Relaxed structures from a DFT study of interstitial H at the Sb core of the 30° Shockley partial in GaSb (F-43m)

They can include metastable forms and reference structures, such as a clean host or a free molecule. Learned potentials proposed many of the starting structures, and made any amorphous part.

The defect in the dipole's cell (Ga288HSb288, charge +3), relaxed in r2SCAN:
577
Lattice="23.1983 -21.2788 1.0439 21.9976 21.2788 -0.9209 0 0 17.3492" pbc="T T T"
Sb 13.516 10.189 -0.39
Ga 16.045 11.057 -0.253
Ga 31.076 11.062 -0.315
Sb 18.608 6.641 -0.201
Sb 26.131 6.625 -0.167
Ga 21.12 7.514 -0.166
Ga 28.627 7.502 -0.223
Sb 21.086 10.171 -0.183
Sb 28.592 10.155 -0.231
Ga 23.593 11.047 -0.179
Sb 16.069 13.721 -0.222
Ga 18.592 14.596 -0.152
Ga 26.093 14.587 -0.173
Sb 23.713 3.086 -0.076
Ga 18.688 3.988 -0.127
Ga 26.207 3.971 -0.104
Sb 23.592 13.706 -0.141
Sb 26.119 17.245 -0.092
Sb 18.658 17.256 -0.059
Ga 21.179 18.154 -0.037
Sb 21.344 -0.451 0.077
Ga 16.476 0.438 0.07
Ga 23.835 0.432 0.056
Sb 14.029 -0.493 0.151
Ga 14.039 -3.162 0.308
Ga 29.069 -3.095 0.267
Sb 31.691 -7.497 0.434
Sb 34.227 -3.879 0.435
Ga 11.609 -6.835 0.502
Ga 34.21 -6.564 0.535
Sb 11.626 -4.218 0.509
Sb 9.077 -7.584 0.636
H 11.683 3.236 0.676
Ga 6.608 -3.135 0.765
Ga 36.771 -3.041 0.928
Sb 6.652 -0.453 0.926
Ga 4.213 0.481 1.042
Sb 44.597 -0.458 1.179
Ga 42.12 0.446 1.251
Sb 4.555 3.124 1.3
Sb 36.936 -0.398 1.416
Ga 7.098 4.016 1.377
Sb 7.16 6.669 1.47
Ga 37.318 4.052 1.624
Sb 37.357 6.69 1.665
Ga 9.687 7.516 1.699
Sb 34.835 3.213 1.831
Ga 32.364 7.561 1.801
Sb 32.342 10.2 1.826
Ga 12.255 11.1 1.754
Sb 29.889 6.633 1.937
Sb 14.819 6.657 1.864
Sb 17.315 10.186 1.931
Ga 27.341 11.035 1.945
Sb 10.36 -0.678 2.012
Ga 15.018 4.015 1.977
Ga 29.953 3.977 2.008
Sb 22.375 6.627 2.013
Ga 17.343 7.529 1.954
Ga 24.878 7.505 2.003
Sb 24.842 10.16 1.987
Ga 19.831 11.058 1.983
Sb 19.841 13.717 2.021
Sb 27.33 13.688 1.978
Ga 22.35 14.598 2.037
Sb 32.523 -0.44 2.133
Sb 19.949 3.092 2.07
Sb 27.467 3.088 2.068
Ga 22.451 3.972 2.079
Sb 22.402 17.257 2.128
Ga 24.907 18.152 2.103
Sb 25.135 -0.452 2.215
Ga 20.107 0.441 2.248
Ga 27.628 0.434 2.171
Sb 12.583 2.938 2.206
Ga 22.76 -17.263 2.344
Sb 17.62 -0.457 2.298
Ga 12.779 0.288 2.329
Sb 20.261 -18.168 2.384
Sb 22.832 -14.608 2.432
Ga 25.34 -13.718 2.439
Ga 22.834 -6.641 2.443
Sb 22.774 -3.985 2.374
Ga 17.759 -3.114 2.402
Ga 25.277 -3.105 2.378
Ga 17.85 -13.711 2.498
Sb 17.856 -11.061 2.526
Sb 25.368 -11.061 2.474
Ga 20.353 -10.178 2.476
Ga 27.881 -10.179 2.518
Sb 20.332 -7.523 2.461
Sb 27.877 -7.521 2.494
Ga 15.316 -6.671 2.539
Sb 15.277 -4.016 2.489
Sb 30.354 -3.977 2.479
Ga 32.864 -3.056 2.532
Ga 30.392 -6.636 2.576
Ga 10.336 -3.274 2.617
Sb 32.938 -11.087 2.683
Ga 12.851 -10.227 2.663
Sb 12.835 -7.584 2.695
Sb 35.476 -7.5 2.739
Ga 34.81 0.702 2.671
Ga 7.825 -6.719 2.822
Sb 7.839 -4.074 2.882
Ga 38.008 -6.656 2.979
Ga 8.103 0.446 2.997
Sb 38.064 -3.993 3.072
Ga 40.61 -3.129 3.159
Sb 3.051 -0.457 3.214
Ga 0.576 0.457 3.283
Sb 40.888 -0.474 3.403
Ga 38.418 0.391 3.517
Sb 8.414 3.065 3.517
Sb 38.539 3.081 3.739
Sb 10.994 6.597 3.89
Ga 36.113 7.555 3.852
Sb 13.517 10.185 3.95
Ga 10.936 3.92 4.021
Ga 33.63 4.167 3.99
Sb 33.592 6.773 3.983
Ga 13.523 7.508 4.013
Ga 31.094 11.049 4.02
Sb 18.603 6.635 4.142
Ga 28.637 7.515 4.111
Sb 28.598 10.166 4.104
Ga 16.041 11.063 4.088
Sb 16.058 13.729 4.12
Sb 16.2 3.084 4.207
Sb 31.212 3.088 4.161
Ga 18.708 3.98 4.235
Ga 26.21 3.97 4.232
Sb 26.142 6.626 4.168
Ga 21.115 7.513 4.173
Sb 21.087 10.171 4.154
Ga 23.595 11.05 4.159
Sb 23.603 13.71 4.194
Ga 18.582 14.597 4.192
Ga 26.107 14.593 4.163
Sb 26.156 17.255 4.241
Ga 31.282 0.407 4.313
Sb 23.717 3.089 4.259
Sb 18.638 17.257 4.292
Ga 21.156 18.152 4.308
Sb 28.81 -0.455 4.395
Sb 21.399 -0.45 4.402
Ga 16.318 0.43 4.444
Ga 23.886 0.437 4.377
Sb 23.994 -18.158 4.508
Ga 26.512 -17.253 4.521
Ga 21.515 -3.105 4.534
Ga 19.018 -17.272 4.568
Sb 26.589 -14.598 4.612
Ga 21.582 -13.722 4.608
Sb 21.601 -11.064 4.643
Ga 24.105 -10.179 4.639
Sb 24.091 -7.523 4.622
Ga 19.079 -6.65 4.631
Ga 26.601 -6.646 4.648
Sb 19.023 -3.995 4.568
Sb 26.546 -3.991 4.569
Ga 29.054 -3.099 4.611
Sb 13.832 -0.532 4.611
Sb 19.085 -14.615 4.65
Ga 29.108 -13.711 4.681
Sb 29.153 -11.05 4.7
Ga 16.607 -10.187 4.705
Sb 16.586 -7.537 4.695
Ga 14.025 -3.176 4.673
Sb 14.121 -11.09 4.799
Ga 31.678 -10.17 4.826
Sb 31.697 -7.496 4.769
Ga 11.547 -6.661 4.849
Sb 34.247 -3.881 4.768
Ga 34.218 -6.566 4.869
Sb 11.523 -3.99 4.864
Sb 9.071 -7.58 4.975
Ga 6.667 -3.148 5.098
Ga 36.815 -3.084 5.245
Sb 6.912 -0.48 5.211
Ga 34.897 0.696 5.184
Ga 4.414 0.456 5.333
Sb 44.509 -0.458 5.55
Ga 42.029 0.448 5.638
Sb 4.59 3.114 5.624
Sb 37.182 -0.468 5.701
Ga 7.127 3.994 5.688
Sb 7.186 6.655 5.797
Ga 37.343 4.057 5.918
Sb 37.366 6.694 5.999
Ga 9.713 7.514 6.022
Sb 34.875 3.194 6.081
Ga 12.254 11.103 6.09
Sb 12.329 3.023 6.22
Sb 14.802 6.625 6.209
Ga 32.357 7.57 6.185
Sb 32.34 10.206 6.185
Ga 14.856 3.962 6.311
Ga 29.944 3.982 6.308
Sb 22.379 6.629 6.348
Sb 29.882 6.637 6.276
Ga 17.326 7.511 6.294
Ga 24.881 7.504 6.335
Sb 17.308 10.172 6.265
Sb 24.841 10.158 6.324
Ga 19.826 11.048 6.319
Ga 27.34 11.03 6.285
Sb 27.325 13.682 6.322
Sb 32.747 -0.383 6.416
Sb 19.968 3.091 6.42
Sb 27.46 3.088 6.409
Ga 22.465 3.974 6.422
Sb 19.843 13.708 6.354
Ga 22.353 14.594 6.368
Ga 24.916 18.157 6.425
Ga 20.138 0.44 6.549
Sb 22.41 17.254 6.453
Sb 17.659 -0.461 6.577
Sb 25.099 -0.455 6.581
Ga 27.579 0.435 6.554
Sb 20.245 -18.166 6.727
Ga 22.749 -17.261 6.685
Sb 22.77 -3.986 6.718
Ga 17.765 -3.116 6.729
Ga 25.272 -3.107 6.719
Sb 22.826 -14.605 6.772
Ga 17.856 -13.707 6.83
Ga 25.333 -13.71 6.779
Sb 25.369 -11.053 6.811
Ga 20.354 -10.176 6.817
Sb 20.329 -7.522 6.805
Sb 27.887 -7.51 6.83
Ga 22.83 -6.642 6.785
Sb 15.29 -4.036 6.826
Sb 30.378 -3.955 6.81
Ga 12.564 0.41 6.787
Sb 17.857 -11.058 6.867
Ga 27.884 -10.17 6.858
Ga 15.327 -6.687 6.873
Ga 30.406 -6.62 6.909
Ga 32.893 -3.018 6.854
Sb 32.941 -11.089 7.018
Ga 12.851 -10.231 6.966
Sb 12.839 -7.59 6.961
Sb 35.471 -7.498 7.08
Ga 10.307 -3.267 7.141
Ga 7.819 -6.73 7.167
Ga 38 -6.651 7.331
Sb 7.816 -4.089 7.256
Sb 38.044 -3.987 7.439
Ga 40.584 -3.117 7.511
Sb 3.104 -0.451 7.474
Ga 7.938 0.481 7.495
Ga 0.628 0.459 7.56
Sb 10.285 -0.675 7.756
Sb 40.766 -0.453 7.799
Sb 8.389 3.094 7.874
Ga 38.276 0.479 7.953
Sb 38.507 3.138 8.089
Sb 10.982 6.589 8.228
Ga 36.111 7.56 8.186
Ga 10.966 3.905 8.287
Ga 33.647 4.005 8.303
Sb 33.627 6.661 8.309
Ga 13.506 7.509 8.343
Sb 13.515 10.185 8.285
Sb 28.592 10.154 8.444
Ga 16.041 11.055 8.423
Ga 31.076 11.061 8.36
Sb 16.175 3.086 8.507
Sb 31.18 3.117 8.488
Sb 18.607 6.64 8.477
Sb 26.131 6.625 8.509
Ga 21.118 7.513 8.509
Ga 28.628 7.502 8.452
Sb 21.085 10.17 8.492
Ga 23.592 11.046 8.496
Sb 16.068 13.719 8.453
Sb 23.591 13.705 8.533
Ga 18.59 14.595 8.522
Ga 26.091 14.586 8.501
Ga 31.409 0.475 8.559
Sb 23.718 3.086 8.604
Ga 18.679 3.986 8.555
Ga 26.211 3.972 8.574
Sb 26.118 17.244 8.582
Sb 18.657 17.255 8.615
Ga 21.177 18.153 8.637
Sb 28.915 -0.445 8.692
Ga 16.465 0.447 8.743
Ga 23.837 0.432 8.733
Sb 24.006 -18.158 8.834
Ga 26.523 -17.256 8.84
Sb 14.022 -0.487 8.841
Sb 21.348 -0.451 8.757
Ga 19.011 -17.268 8.911
Sb 26.596 -14.601 8.938
Ga 21.578 -13.721 8.948
Sb 19.01 -3.99 8.911
Sb 26.557 -3.981 8.904
Ga 21.504 -3.105 8.875
Ga 29.069 -3.094 8.941
Sb 19.079 -14.611 8.99
Ga 29.119 -13.724 9.004
Sb 21.604 -11.063 8.98
Sb 29.155 -11.059 9.033
Ga 16.597 -10.195 9.047
Ga 24.108 -10.176 8.976
Sb 16.573 -7.543 9.043
Sb 24.098 -7.519 8.958
Ga 19.066 -6.647 8.973
Ga 26.608 -6.638 8.982
Ga 14.038 -3.153 8.989
Sb 14.098 -11.07 9.137
Sb 31.691 -7.497 9.106
Sb 34.227 -3.879 9.109
Ga 31.677 -10.172 9.157
Ga 11.611 -6.834 9.177
Ga 34.209 -6.563 9.209
Sb 11.628 -4.219 9.185
Sb 9.079 -7.586 9.311
Ga 6.605 -3.133 9.439
Ga 36.771 -3.041 9.602
Sb 6.645 -0.453 9.599
Ga 4.209 0.484 9.714
Sb 44.595 -0.458 9.852
Ga 42.118 0.445 9.924
Sb 4.557 3.125 9.969
Ga 7.108 4 10.028
Sb 36.937 -0.398 10.091
Sb 7.173 6.659 10.143
Ga 37.318 4.052 10.298
Sb 37.357 6.69 10.34
Ga 9.706 7.514 10.352
Ga 12.253 11.103 10.423
Sb 12.363 3.042 10.496
Sb 34.835 3.213 10.506
Sb 14.811 6.639 10.533
Ga 32.364 7.561 10.476
Sb 32.342 10.2 10.501
Ga 14.868 3.981 10.629
Sb 29.89 6.633 10.612
Ga 17.33 7.52 10.628
Sb 17.31 10.179 10.605
Ga 27.341 11.035 10.62
Sb 10.363 -0.679 10.682
Sb 19.946 3.092 10.747
Sb 27.47 3.088 10.745
Ga 29.956 3.977 10.684
Sb 22.375 6.627 10.687
Ga 24.877 7.504 10.677
Sb 24.841 10.159 10.662
Ga 19.826 11.054 10.657
Sb 19.838 13.714 10.696
Sb 27.33 13.687 10.651
Ga 22.348 14.596 10.711
Sb 32.523 -0.439 10.808
Ga 27.63 0.434 10.847
Ga 22.449 3.973 10.756
Sb 22.399 17.255 10.802
Ga 24.904 18.15 10.775
Sb 25.137 -0.452 10.891
Ga 12.729 0.434 10.948
Ga 20.101 0.442 10.924
Ga 22.754 -17.262 11.011
Sb 17.613 -0.451 10.972
Sb 20.257 -18.168 11.055
Sb 22.831 -14.608 11.105
Ga 25.338 -13.717 11.109
Sb 25.367 -11.06 11.146
Sb 20.333 -7.523 11.137
Ga 22.835 -6.641 11.119
Sb 22.775 -3.985 11.051
Ga 17.757 -3.107 11.078
Ga 25.279 -3.105 11.053
Ga 17.85 -13.713 11.174
Sb 17.858 -11.064 11.203
Ga 20.354 -10.178 11.152
Ga 27.879 -10.177 11.188
Sb 27.877 -7.519 11.166
Ga 15.316 -6.667 11.217
Ga 30.391 -6.632 11.247
Sb 15.275 -4.01 11.166
Sb 30.353 -3.975 11.152
Ga 32.864 -3.055 11.206
Ga 12.851 -10.227 11.339
Ga 10.335 -3.269 11.289
Ga 34.811 0.702 11.346
Sb 32.938 -11.088 11.353
Sb 12.836 -7.584 11.37
Sb 35.476 -7.498 11.412
Ga 7.825 -6.72 11.495
Sb 7.84 -4.076 11.552
Ga 38.008 -6.655 11.653
Sb 38.065 -3.992 11.746
Ga 8.105 0.452 11.655
Ga 40.61 -3.129 11.834
Sb 3.045 -0.459 11.884
Ga 0.572 0.457 11.956
Sb 40.889 -0.474 12.078
Ga 38.419 0.39 12.192
Sb 8.415 3.071 12.18
Sb 38.54 3.081 12.413
Ga 36.114 7.555 12.527
Ga 10.975 3.902 12.554
Sb 10.989 6.59 12.552
Sb 13.515 10.187 12.62
Ga 33.632 4.167 12.665
Sb 33.593 6.774 12.658
Ga 13.511 7.511 12.667
Ga 31.095 11.051 12.694
Sb 16.155 3.089 12.838
Sb 31.214 3.088 12.837
Sb 18.6 6.633 12.812
Sb 26.142 6.626 12.843
Ga 21.112 7.511 12.847
Ga 28.638 7.515 12.785
Sb 21.085 10.169 12.828
Sb 28.598 10.167 12.779
Ga 23.593 11.049 12.833
Ga 16.039 11.063 12.76
Sb 16.058 13.73 12.794
Ga 26.105 14.591 12.837
Sb 23.718 3.088 12.933
Ga 18.671 3.977 12.894
Ga 26.211 3.97 12.907
Sb 23.601 13.709 12.868
Ga 18.581 14.597 12.866
Sb 26.153 17.253 12.914
Ga 31.283 0.407 12.988
Sb 18.639 17.257 12.967
Ga 21.156 18.152 12.983
Sb 28.811 -0.455 13.07
Sb 21.397 -0.45 13.076
Ga 16.297 0.444 13.111
Ga 23.885 0.436 13.052
Sb 23.983 -18.159 13.176
Ga 19.019 -17.273 13.243
Ga 26.495 -17.251 13.175
Sb 19.022 -3.993 13.242
Sb 26.547 -3.991 13.245
Ga 21.514 -3.104 13.209
Sb 13.794 -0.479 13.229
Sb 19.086 -14.617 13.325
Sb 26.586 -14.597 13.281
Ga 21.582 -13.723 13.282
Ga 29.105 -13.708 13.336
Sb 21.602 -11.065 13.318
Ga 24.106 -10.18 13.312
Sb 24.092 -7.523 13.296
Ga 19.079 -6.648 13.306
Ga 26.601 -6.646 13.322
Ga 14.01 -3.133 13.328
Ga 29.055 -3.099 13.286
Sb 29.151 -11.047 13.37
Ga 16.607 -10.187 13.38
Sb 16.586 -7.537 13.37
Sb 31.695 -7.489 13.439
Sb 34.247 -3.88 13.443
Sb 14.122 -11.09 13.474
Ga 31.672 -10.16 13.485
Ga 11.548 -6.658 13.522
Ga 34.219 -6.564 13.542
Sb 11.523 -3.985 13.535
Sb 9.072 -7.579 13.648
Ga 6.665 -3.153 13.765
Ga 36.815 -3.083 13.919
Sb 6.906 -0.484 13.865
Ga 34.898 0.696 13.859
Ga 4.408 0.452 14.001
Sb 44.51 -0.458 14.226
Ga 42.03 0.448 14.314
Sb 4.554 3.113 14.282
Ga 7.072 4.005 14.3
Sb 37.183 -0.468 14.376
Sb 7.173 6.663 14.46
Ga 37.345 4.057 14.593
Sb 37.367 6.693 14.674
Ga 9.695 7.545 14.653
Sb 12.341 3.006 14.794
Sb 34.876 3.194 14.757
Ga 12.256 11.105 14.759
Sb 14.804 6.633 14.865
Ga 32.357 7.571 14.86
Sb 17.308 10.174 14.938
Sb 32.341 10.207 14.86
Ga 14.86 3.975 14.966
Ga 29.945 3.983 14.982
Sb 22.378 6.628 15.021
Sb 29.882 6.637 14.951
Ga 17.33 7.514 14.964
Ga 24.88 7.503 15.009
Sb 24.841 10.158 14.998
Ga 19.826 11.048 14.993
Ga 27.34 11.031 14.959
Sb 19.843 13.709 15.028
Sb 27.324 13.682 14.995
Ga 22.353 14.595 15.043
Sb 32.748 -0.383 15.091
Sb 19.956 3.092 15.077
Sb 27.46 3.088 15.083
Ga 22.456 3.973 15.09
Sb 22.411 17.255 15.129
Ga 24.917 18.156 15.1
Sb 17.649 -0.457 15.239
Ga 20.13 0.441 15.219
Ga 27.579 0.434 15.229
Sb 25.099 -0.455 15.255
Sb 20.246 -18.166 15.402
Ga 22.75 -17.261 15.36
Sb 22.826 -14.606 15.446
Ga 25.333 -13.71 15.45
Sb 22.77 -3.987 15.392
Ga 17.761 -3.113 15.4
Ga 25.272 -3.108 15.394
Ga 12.558 0.405 15.448
Ga 17.857 -13.708 15.505
Sb 17.858 -11.058 15.541
Sb 25.369 -11.054 15.485
Ga 20.355 -10.177 15.492
Ga 27.884 -10.169 15.529
Sb 20.33 -7.523 15.479
Sb 27.887 -7.51 15.504
Ga 15.322 -6.675 15.54
Ga 22.831 -6.642 15.46
Sb 15.28 -4.019 15.48
Sb 30.378 -3.955 15.485
Ga 32.894 -3.018 15.529
Ga 12.851 -10.229 15.64
Sb 12.839 -7.588 15.634
Ga 30.406 -6.62 15.583
Sb 32.934 -11.066 15.681
Sb 35.471 -7.496 15.754
Ga 7.819 -6.729 15.839
Ga 10.306 -3.269 15.812
Sb 7.814 -4.087 15.927
Ga 38.001 -6.65 16.005
Sb 38.045 -3.986 16.114
Sb 3.107 -0.451 16.149
Ga 7.931 0.452 16.149
Ga 40.585 -3.116 16.186
Ga 0.63 0.459 16.237
Sb 10.289 -0.672 16.434
Sb 40.767 -0.453 16.475
Sb 8.274 3.089 16.51
Ga 38.277 0.479 16.628
Ga 10.748 4.064 16.556
Sb 38.51 3.138 16.765
Sb 10.968 6.671 16.885
Ga 36.111 7.561 16.861
Ga 33.647 4.005 16.977
Sb 33.627 6.661 16.983
Ga 13.53 7.514 17.003
Ga 31.409 0.475 17.233
Sb 16.186 3.077 17.159
Sb 31.18 3.117 17.162
Sb 28.915 -0.445 17.367
Sb 24.005 -18.159 17.511
Ga 26.521 -17.255 17.516
Ga 21.502 -3.105 17.547
Ga 19.014 -17.269 17.588
Sb 26.593 -14.6 17.612
Ga 21.58 -13.722 17.623
Sb 24.099 -7.52 17.633
Ga 19.065 -6.647 17.645
Sb 19.007 -3.99 17.581
Sb 26.557 -3.982 17.579
Sb 19.08 -14.611 17.666
Ga 29.112 -13.72 17.67
Sb 21.605 -11.064 17.656
Sb 29.153 -11.057 17.708
Ga 16.596 -10.191 17.718
Ga 24.109 -10.177 17.652
Sb 16.57 -7.538 17.71
Ga 26.609 -6.639 17.658
Sb 14.098 -11.069 17.811
Ga 31.675 -10.172 17.834
